Simulation summary

crystal & space group & method & formation energy [eV per atom] \\
\hline
HfIBr & Pnma & r²SCAN+rVV10 & -1.1 \\